Fe3O4 (space group Pmma); r2SCANh; ΔHf -1.7 eV atom⁻¹; vs experimental value: Fe3O4 (magnetite, α, Fd-3m): formation enthalpy = -1118.4 kJ/mol (298 K)
Ca5GeP2 (space group Pnma); r2SCAN meta-GGA; ΔHf -1.1 eV atom⁻¹
GeV2O4 (space group Fd-3m); r2SCAN meta-GGA; ΔHf -2.1 eV atom⁻¹
In2SiO5 (space group C2/m); r2SCAN meta-GGA; ΔHf -2.2 eV atom⁻¹
NdFeTe3 (space group P4/nmm); r2SCAN+rVV10; ΔHf -0.9 eV atom⁻¹
AgZnBSe3 (space group I212121); r2SCAN+rVV10; ΔHf -0.3 eV atom⁻¹
Zr3Pd4B3 (space group P321); r2SCAN meta-GGA; ΔHf -0.7 eV atom⁻¹
Yb2MoN4 (space group Pnma); r2SCAN meta-GGA; ΔHf -1.2 eV atom⁻¹
Au7Sn2C (space group P-1); r2SCAN meta-GGA; ΔHf 0.0 eV atom⁻¹
Co3Rh (space group Fm-3m); r2SCAN meta-GGA; ΔHf 0.0 eV atom⁻¹
wollastonite-2M (calcium metasilicate); r2SCAN0; ΔHf -3.3 eV atom⁻¹; vs experimental value: CaSiO3 (triclinic, P-1): formation enthalpy = -1635 kJ/mol
Zn2Ga2O5 (space group P63/mmc); r2SCAN meta-GGA; ΔHf -1.8 eV atom⁻¹
ScMg3TiSb4 (space group P3); r2SCAN+rVV10; ΔHf -0.6 eV atom⁻¹
In3O5 (space group Cmcm); r2SCAN meta-GGA; ΔHf -1.5 eV atom⁻¹
monoclinic cobalt monogermanide, no spin; r2SCAN meta-GGA; ΔHf 0.0 eV atom⁻¹
Zn2SeS (space group Pna21); HSE06 hybrid DFT; ΔHf -0.9 eV atom⁻¹